Calculated properties

| Compound | Symmetry | System | Method | Remark | Result |
|---|---|---|---|---|---|
| Ti₄IrCu | No. 123 | - | TM | doubtful: it includes the strain energy of another functional's geometry | formation energy per atom -0.38 eV per atom |
| AuIn₄Sb | No. 166 | - | PET-OMat-S (machine-learned potential) | - | bulk elastic modulus 40 GPa |
| Cs₂LaScCd₂S₆ | No. 12 | superlattice with 1/1 periodicity | HSE06 | - | median energy of optical transitions 7.041 eV |
| TiNbCu₄Al₂ | No. 123 | superlattice with 2/2 periodicity | MACE-MPA-0 (machine-learned potential) | - | volume per atom 13.8 Å^3/atom |
| CdTi₂C | No. 166 | - | PBEsol | - | density of states within about 0.4 eV of the Fermi energy 0.526 states/eV per atom |
| Sc₂SeSF₂ | No. 11 | superlattice with 4/4 periodicity | PBEsol | - | volume per atom 14.1 Å^3/atom |
| Hf₃Si | No. 223 | - | r2SCAN | - | ρ_calc 12.12 g/cm3; average distance from each atom to its closest neighbor 2.762 Å; cell length a 5.365 Å; mean nearest-neighbour (NN) distance of hafnium for a coordination number of 14 3.117 Å |
| ordered CuCNSe₀.₅S₀.₅ | No. 6 | superlattice with 3/3 periodicity | PBEsol | - | formation energy per atom 0.23 eV per atom |
| ScTiAu₂ | No. 25 | superlattice with 1/1 periodicity | PBEsol+DMFT | - | calculated band gap 0.00 eV |
| NaCuClI | No. 156 | - | HSE06 | doubtful | directionally averaged hole effective mass (harmonic mean) 0.666 m_0 |
| ordered CaCd₀.₅Zn₀.₅SeS | No. 25 | superlattice with 1/1 periodicity | PET-MAD-S 1.6+D3(BJ) (machine-learned potential) | - | volume per atom 27.8 Å^3/atom |
| Rh₄Cu | No. 139 | - | MACE-MPA-0 (machine-learned potential) | - | formation energy per atom 0.04 eV per atom |
| Y₃GaC | No. 221 | - | PBEsol | - | formation energy per atom -0.52 eV per atom |
| FeReAu₂Ga₄ | No. 10 | superlattice with 2/2 periodicity | PET-OMat-S (machine-learned potential) | - | volume per atom 16.0 Å^3/atom |
| Ca4Cu3Ag3Ga2 | R-3m | 2 + 2 superlattice | PET-OMat-S (machine-learned potential) | - | formation energy per atom -0.28 eV per atom |
| ordered Hf₀.₅Ti₀.₅Ir | No. 47 | superlattice with 3/3 periodicity | r2SCAN | - | volume per atom 16.1 Å^3/atom |
| hafnium germanate | No. 141 | - | HSE06 | - | calculated band gap 6.35 eV |
| Nb₂Cu | No. 140 | - | LDA | - | density of states within about 0.4 eV of the Fermi energy 1.023 states/eV per atom |
| TiSnS₄ | No. 82 | superlattice with 1/1 periodicity | r2SCAN | - | formation energy per atom -0.83 eV per atom |
| NbWS₄ | No. 166 | superlattice with 1/1 periodicity | r²SCAN+D3(BJ) | - | density of states within about 0.4 eV of the Fermi energy 0.429 states/eV per atom |
| SrAuSnPb | No. 12 | superlattice with 2/2 periodicity | PBEsol | - | volume per atom 28.4 Å^3/atom |
| ordered MgSn₀.₅Si₀.₅N₂ | No. 6 | superlattice with 2/2 periodicity | r2SCAN | - | volume per atom 12.3 Å^3/atom |
| GdInO3 | P-3m1 | 2 + 2 superlattice | SevenNet-l3i5 (machine-learned potential) | - | second-order elastic constant C11 178.4 GPa; second-order elastic constant C12 178.4 GPa; second-order elastic constant C13 94.76 GPa; second-order elastic constant C33 143.3 GPa; second-order elastic constant C44 41.66 GPa |
| BaSrMg2Co2Ga4 | P4/mmm | 2 + 2 superlattice | HISS | - | calculated band gap 0.00 eV |
| Sr₂LiCuP₂ | No. 25 | superlattice with 1/1 periodicity | r2SCAN | - | polycrystalline shear modulus in the Voigt-Reuss-Hill approximation 39.60 GPa; modulus of elasticity (Hill average) 96.22 GPa; Poisson's ratio (Hill) 0.215; longitudinal acoustic velocity (polycrystalline average) 5.255 km/s; polycrystalline shear wave velocity 3.167 km/s; ΘD (elastic) 374.6 K |
| Fe₂Ni₅Pd₅ | No. 51 | superlattice with 2/2 periodicity | r2SCAN | - | formation energy per atom -0.08 eV per atom |
| TaRh | Pmma | - | LDA | - | density of states within about 0.4 eV of the Fermi energy 0.916 states/eV per atom |
| ordered InSb₀.₂₅As₀.₅P₀.₂₅ | No. 8 | superlattice with 1/1 periodicity | LAK | - | formation energy per atom -0.38 eV per atom |
| ordered Ga₀.₅In₀.₅O | No. 166 | - | LDA | - | density of states within about 0.4 eV of the Fermi energy 0.139 states/eV per atom |
| Fe₂GaGe | No. 225 | - | r2SCAN | - | density of states within about 0.4 eV of the Fermi energy 0.985 states/eV per atom; spin polarisation of the electronic states near the Fermi level -58.96 %; largest atomic spin magnetic moment 1.845 Bohr magnetons |
| Hf₃Nb₃Si₂ | No. 148 | superlattice with 2/2 periodicity | MACE-MPA-0 (machine-learned potential) | - | polycrystalline shear modulus in the Voigt-Reuss-Hill approximation 79.16 GPa; modulus of elasticity (Hill average) 204.3 GPa; Poisson's ratio (Hill) 0.290; longitudinal acoustic velocity (polycrystalline average) 5.118 km/s; polycrystalline shear wave velocity 2.781 km/s; ΘD (elastic) 354.8 K |
| Sc₂AuTl | No. 123 | - | PBEsol | - | density of states within about 0.4 eV of the Fermi energy 0.873 states/eV per atom |